We ran r2SCAN meta-GGA on InAs (F-43m) (in compression along [100], other stresses relaxed) and found that its relative volume change at 12% compressive strain is -3.4 %, its relative volume change at 14% compressive strain is -4.0 %, its relative volume change at 16% compressive strain is -4.7 %, its relative volume change at 18% compressive strain is -5.4 %, its relative volume change at 20% compressive strain is -6.2 % and its relative volume change at 22% compressive strain is -7.0 %.

When an ordered monolayer of the alkene C13H27N (Si-H* + R-CH=CH2 → Si-CH2CH2R*, R = 11-aminoundecyl) on Si(111) with a full monolayer of atomic H in atop positions (coverage 3.13 molecules nm⁻², 2 per surface cell) is calculated with rev-vdW-DF2 (remark: not checked against measurements), the reaction energy per molecule relative to the uncoated surface and gas-phase molecules (negative = favorable) is -2.30 eV and the area-normalised energy of reaction between the uncoated substrate and the vapour (negative when exothermic) is -7.2 eV/nm².